{"compound": "cubic Zr2TiN4", "space_group": "Fd-3m", "method": "r2SCAN", "volume [Å³ per atom]": 13}
{"compound": "tetragonal LiMg4GaF12", "space_group": "I41md", "method": "r2SCAN", "density [g/cm³]": 3.46, "energy above competing phases [meV/atom]": 15, "cohesive energy [eV/atom]": 4.77}
{"compound": "B11C12N9", "space_group": "Pm", "method": "HSE06", "calculated band gap [eV]": 0.0}
{"compound": "rhombohedral Sn2Mo3O8", "space_group": "R3m", "method": "r2SCAN", "density [g/cm³]": 5.32, "energy above competing phases [meV/atom]": 9, "cohesive energy [eV/atom]": 5.43}
{"compound": "Sc2Hf4Ta2C7", "space_group": "P-3m1", "method": "r2SCAN", "formation energy [eV per atom]": -0.9}
{"compound": "BaSr2As2S6", "space_group": "Cc", "system": "no spin", "method": "optB86b-vdW", "density [g/cm³]": 3.85}
{"compound": "hexagonal Na3AuGe5", "space_group": "P-62m", "system": "face: (0 0 1)", "method": "a learned potential, on slabs that it relaxed and DFT didn't", "mean surface energy of the equilibrium shape, from slabs that a learned potential relaxed and DFT didn't [J/m²]": 0.54, "share of the equilibrium shape on its main form of face, from slabs that a learned potential relaxed and DFT didn't [%]": 27, "flatness of the equilibrium shape, from slabs that a learned potential relaxed and DFT didn't": 1, "elongation of the equilibrium shape, from slabs that a learned potential relaxed and DFT didn't": 1.04, "sphericity of the equilibrium shape, from slabs that a learned potential relaxed and DFT didn't": 0.96, "share of the equilibrium shape on {001}, from slabs that a learned potential relaxed and DFT didn't [%]": 0.00}
{"compound": "MgIn2Se4", "space_group": "I-4", "system": "Cd on In's site", "method": "the study of a defect (r²SCAN+rVV10, along one configuration coordinate)", "room-temperature width of the acceptor's emission band [eV]": 0.45, "defect's Huang-Rhys factor": 45.2}
{"compound": "monoclinic SrY2Al2Ge2Te3", "space_group": "Cm", "method": "r²SCAN+rVV10", "shear modulus [GPa]": 33, "Young's modulus [GPa]": 82}
{"compound": "tetragonal Bi2NiO6", "space_group": "P42/mnm", "method": "HSE06", "calculated band gap [eV]": 0.8}
{"compound": "Li10Ca2O7", "space_group": "P-3m1", "method": "r2SCAN", "calculated band gap [eV]": 4.8}
{"compound": "LiSrCaMg2ScN4", "space_group": "P21/m", "method": "r2SCAN", "formation energy [eV per atom]": -0.9}
{"compound": "triclinic Cs16Li16Co7O28(BO3)F", "space_group": "P1", "method": "r²SCAN+U", "remark": "the magnetic order is undecided", "net magnetic moment [μB per atom]": 0.1}
{"compound": "tetragonal LiAlGeSe4", "space_group": "I-4", "method": "HSE06", "calculated least direct gap [eV]": 3.15, "calculated band gap with spin-orbit coupling [eV]": 2.67}
{"compound": "baddeleyite titanium dioxide", "observed": "TiO2 (phase not stated): shear modulus = 113 GPa (polycrystal, 298 K); TiO2 (rutile, P42/mnm): Young's modulus = 283 GPa (ceramic)", "method": "r2SCAN", "shear modulus [GPa]": 99, "Young's modulus [GPa]": 251}
{"compound": "orthorhombic Sc2ZrNi2CuSn3", "space_group": "Imm2", "method": "r2SCAN", "volume [Å³ per atom]": 19}
{"compound": "pyrochlore lanthanum hafnate", "space_group": "Fd-3m", "observed": "La2Hf2O7 (Fd-3m): band gap = 5.6 eV (film, photoconductivity)", "method": "DD-r²SCANH with spin-orbit coupling", "calculated band gap [eV]": 6.9}
{"compound": "triclinic Bi6Cu5O12", "space_group": "P-1", "method": "r²SCAN+U+rVV10", "formation energy [eV per atom]": -1.1}
{"compound": "rhombohedral NaZnSnPS", "space_group": "R3m", "method": "r²SCAN+rVV10", "net magnetic moment [μB per atom]": 0.0}
{"compound": "Li3Cd6In3Te4Se8", "space_group": "P-4", "method": "r²SCAN+rVV10", "volume [Å³ per atom]": 29}
{"compound": "Pd3IrTe4", "space_group": "P-3m1", "system": "(10-10) surface", "method": "learned potential, on a structure that it relaxed and DFT didn't", "adsorption energy of H by a learned potential, on a structure that it relaxed and DFT didn't [eV]": -0.41, "adsorption energy of SH by a learned potential, on a structure that it relaxed and DFT didn't [eV]": -0.84, "adsorption energy of H less that of SH by a learned potential, on a structure that it relaxed and DFT didn't [eV]": 0.43}
{"compound": "tetragonal CaPaSb2 (110)", "space_group": "P4/mmm", "method": "r2SCAN", "work function [eV]": 3.9}
{"compound": "Cu3ScO6", "space_group": "C2/m", "method": "r²SCAN+U+rVV10", "formation energy [eV per atom]": -1.2}
{"compound": "La2O3", "space_group": "R-3c", "observed": "La2O3 (P-3m1): band gap = 6.0 eV (approximate)", "method": "r²SCAN+rVV10", "calculated band gap [eV]": 4.1}